the rubidium cerium yttrium oxide Rb3CeY2O6 (space group No. 12) was studied in r2SCAN+U, where its nearest neighbours (Y–O) equals 2.32 Å, its nearest neighbours (Ce–O) equals 2.42 Å and its nearest neighbours (Rb–O) equals 2.88 Å. Zr2Pd9Zn (space group P4/mmm) was studied in DFT (r2SCAN), where its states at the Fermi level equals 0.42 per eV per atom. the Rh-Zn compound RhZn2 (space group No. 62) was studied in DFT (r2SCAN), where its field gradient Vzz (Rh) equals -2.51 ×10²¹ V/m² and its field gradient's asymmetry (Rh) equals 0.75. Within DFT (r2SCAN), the scandium germanide Sc4Ge3 (space group No. 220) is found to have a shear modulus of 55.5 GPa, a Young's modulus of 137 GPa, a Poisson ratio of 0.24, a density of 4.69 g/cm³, a hydrostatic bulk modulus of 87.4 GPa and a universal anisotropy index of 0.23. the lithium calcium chromium oxide Li2CaCrO4 (space group No. 121) was studied in r2SCAN+U shifted to the HSE06 gap, where its onset of direct absorption at 1 per μm equals 4.16 eV, its theoretical onset above band gap equals 0.04 eV, its onset of direct absorption at 10 per μm equals 4.24 eV, its direct absorption at 589 nm equals 0.00 per μm and its efficiency of an ideal solar cell 0.5 μm thick by direct absorption equals 0.0 %. the Cr-Ni-Rh compound CrNiRh2 (space group No. 123) was studied in DFT (r2SCAN), where its mean Bader basin volume (Cr) equals 9.7 Å³, its mean Bader basin volume (Ni) equals 11.1 Å³ and its mean Bader basin volume (Rh) equals 15.3 Å³. Hg3HfO2F6 (space group No. 166) was studied in r2SCAN+rVV10, where its energy above hull equals 16 meV/atom, its cohesive energy equals 3.94 eV/atom, its density equals 8.68 g/cm³ and its formation energy with spin-orbit coupling equals -2.269 eV/atom. Within DFT (r2SCAN), the yttrium nickel zinc arsenide Y2Ni4ZnAs3 (space group No. 115) is found to have an interband ε2 (0.5 eV) of 74, an interband ε2 (0.75 eV) of 28, an interband ε2 (1 eV) of 22, an interband ε2 (1.25 eV) of 16, an interband ε2 (1.5 eV) of 15 and an interband ε2 (2 eV) of 12.